First-principles data

[PBE+D3(BJ)] CdS (space group No. 194): energy relative to the wurtzite structure = 99.21 meV/atom